First-principles data

YNb3O9 (space group Pmc21); HSE06, with a core hole; range of the O 1s binding energies over the sites in HSE06: 0.60 eV
LiNbO3-type zinc tin trioxide (space group R3c); HSE06, with a core hole; range of the O 1s binding energies over the sites in HSE06: 0.00 eV
pyrochlore lanthanum cerate; HSE06, with a core hole; range of the O 1s binding energies over the sites in HSE06: 0.11 eV
distrontium cerium oxide (space group Pbam); HSE06, with a core hole; range of the O 1s binding energies over the sites in HSE06: 0.06 eV